When LaBiAl₂O₆ [#121] is calculated with MS2, the hole conductivity effective mass (directional harmonic mean) is 1.305 m0.
When B1 aluminium nitride (P = 6 GPa) is calculated with PBEsol, the hole conductivity effective mass (directional harmonic mean) is 0.583 m0.
When Mo₄SSeTe₆ [#6] is calculated with r²SCAN, the hole conductivity effective mass (directional harmonic mean) is 1.788 m0.
When BaAl₂TiO₆ [#123] (in the unit cell of BaAl₂HfO₆) is calculated with rSCAN, the hole conductivity effective mass (directional harmonic mean) is 1.871 m0.
When WMoO₆ [#25] ((010) in-plane biaxial strain of +1.5%) is calculated with PBE (remark: doubtful: the gap is so narrow that the bands may be inverted), the hole conductivity effective mass (directional harmonic mean) is 1.728 m0.
When scandium orthotantalate (ScTaO₄) [#115] (in the unit cell of YTaO₄) is calculated with r²SCAN, the hole conductivity effective mass (directional harmonic mean) is 1.629 m0.
We ran LDA on LaScSb₂O₆ [#160] and found that its hole conductivity effective mass (directional harmonic mean) is 2.334 m0.
When lithium hexafluoromanganate(IV) (Li₂MnF₆) [#164] is calculated with PBEsol (remark: doubtful), the hole conductivity effective mass (directional harmonic mean) is 5.537 m0.
We ran PBE on PbSrHfSnO₆ [#47] (remark: doubtful) and found that its hole conductivity effective mass (directional harmonic mean) is 1.593 m0.
When Mo₄S₇Se [#156] ((0001)-plane biaxial strain: -1.5%, cell clamped out of plane) is calculated with optB88-vdW, the hole conductivity effective mass (directional harmonic mean) is 1.085 m0.
When Al₃N₂P [#44] is calculated with mBJ, the hole conductivity effective mass (directional harmonic mean) is 0.422 m0.
We ran PBEsol on Cs₃AgO [#194] ((101̄0) in-plane biaxial strain of -1%) (remark: doubtful) and found that its hole conductivity effective mass (directional harmonic mean) is 1.124 m0.
When α-trisilicon tetranitride ((101̄0) in-plane biaxial strain of +0.8%) is calculated with PBE (remark: doubtful), the hole conductivity effective mass (directional harmonic mean) is 1.458 m0.
We ran PBE+D3(BJ) on BiSbSTe₂ [#160] ((0001)-plane biaxial strain: +2.4%, cell clamped out of plane) and found that its hole conductivity effective mass (directional harmonic mean) is 0.281 m0, its elastic strain energy is 10.64 meV per atom and its mean in-plane normal stress in the tension-positive convention is 2.307 GPa.
When tetragonal K2SnCl6 [P4/mnc] is calculated with LDA (remark: doubtful), the hole conductivity effective mass (directional harmonic mean) is 1.498 m0.
We ran r²SCAN on orthorhombic iron disulphide and found that its hole conductivity effective mass (directional harmonic mean) is 0.830 m0.
We ran LDA on stannite CZSiS and found that its hole conductivity effective mass (directional harmonic mean) is 0.468 m0.
When BiScAl₂O₆ [#121] is calculated with PBEsol, the hole conductivity effective mass (directional harmonic mean) is 1.017 m0.
When Al₂PAs [#156] (+2.4% shear deformation between [11̄00] and [0001]) is calculated with PBEsol, the hole conductivity effective mass (directional harmonic mean) is 0.327 m0, the elastic strain energy is 1.289 meV per atom and the shear stress τ is 0.793 GPa.
We ran PBEsol on BaAg₂O₂ [#141] ((110)-plane biaxial strain: +1%, cell clamped out of plane) (remark: doubtful: the differences between the cells may be largely numerical noise or rounding) and found that its hole conductivity effective mass (directional harmonic mean) is 0.581 m0.
When zinc tin trioxide (ZnSnO₃) [#72] is calculated with mBJ (remark: doubtful), the hole conductivity effective mass (directional harmonic mean) is 3.944 m0.
When tetragonal BaTiO3 [P4mm] (-0.8% uniaxial strain along [001]) is calculated with PBE (remark: doubtful), the hole conductivity effective mass (directional harmonic mean) is 1.226 m0.
We ran LDA on RbNaH₂O₂ [#6] (remark: doubtful) and found that its hole conductivity effective mass (directional harmonic mean) is 1.792 m0.
We ran LDA on Ba₂CaSn₃O₉ [#123] (remark: doubtful: the gap is so narrow that the bands may be inverted) and found that its hole conductivity effective mass (directional harmonic mean) is 1.199 m0.
We ran r²SCAN on BaSi6N8 [Imm2] and found that its hole conductivity effective mass (directional harmonic mean) is 1.688 m0.
When HfSn₃O₈ [#3] is calculated with optB88-vdW, the hole conductivity effective mass (directional harmonic mean) is 2.518 m0.
We ran PBE on caesium auride (CsAu) [#221] (-0.75% axial strain in the [111] direction) and found that its hole conductivity effective mass (directional harmonic mean) is 0.219 m0, its elastic strain energy is 0.212 meV per atom and its uniaxial stress (tension positive) is -0.125 GPa.
We ran PBE on B₃As₃N₈ [#6] (remark: doubtful) and found that its hole conductivity effective mass (directional harmonic mean) is 1.548 m0.
When AlB₃N₄ [#44] (P = 6 GPa) is calculated with r²SCAN (remark: doubtful), the hole conductivity effective mass (directional harmonic mean) is 1.106 m0.
We ran PBE+D3(BJ) on In₂SeS [#187] and found that its hole conductivity effective mass (directional harmonic mean) is 0.168 m0, its Voigt–Reuss–Hill shear modulus is 16.63 GPa, its E_VRH is 42.01 GPa, its second-order elastic constant C11 is 70.47 GPa and its second-order elastic constant C12 is 24.66 GPa.
We ran PBEsol on Zr₃Se₂S₄ [#2] ((001) in-plane biaxial strain of +1%) and found that its hole conductivity effective mass (directional harmonic mean) is 0.677 m0.
We ran LDA on Ge₅Si [#44] and found that its hole conductivity effective mass (directional harmonic mean) is 0.093 m0.